## Ga2PSb in Pmc21
DFT (LDA) results
cell volume per atom: 23.6 Å3/atom

## MgSc6SnN8 in P-42m, C substituting for N (next to 1 Mg and 3 Sc), 1 in 16
DFT (r2SCAN) results
substitution energy: 4.42 eV

## CaZn in Pm-3m, No. 221, (110) face, 10.2 Å thin film
hybrid DFT (HSE06) results
calculated bandgap: 0.00 eV

## ordered InAs0.75Sb0.25 in P1, No. 1, neutral In-site vacancy (site 5 of 5), 32-site supercell, all Δμ = 0 relative to the elemental phases
MACE-MPA-0 (machine-learned potential) results
E_form: 1.96 eV

## Zr2GaN in P63/mmc, No. 194
vdW-DF results
N(E) within ~0.4 eV of EF: 0.363 states/eV per atom

## ordered CaY2Hf0.5Ti0.5P4 in C2/m, No. 12
hybrid DFT (HSE06) results
calculated bandgap: 0.00 eV

## Ta2MoS5Se, sheet
DFT-PBEsol results
N(E) within ~0.4 eV of EF: 0.571 states/eV per atom

## CaMnIn4S8 in R3m, No. 160, Ga-for-In substitution (4-fold site), on 1 of 8 sublattice sites
DFT (r2SCAN) results
remark: not the ground state
a-axis length: 7.755 Å
lattice parameter c: 18.70 Å
average distance from the dopant site to its 4 nearest neighbors: 2.401 Å
change in average atomic volume: -1.708 %